{"formula": "amorphous TiO2 with 4.1 OH per nm²", "case": "reaction C6H6N* + H2O → aniline + OH* at a full inhibitor layer of aniline (bound by aniline + OH* → C6H6N* + H2O; 2.7 per nm²), 1.46 nm² cell", "xc": "r²SCAN+rVV10", "remark": "one patch of a glass that a learned potential made", "final-state (FS) bond length of the new O–Ti bond [Å]": 1.82}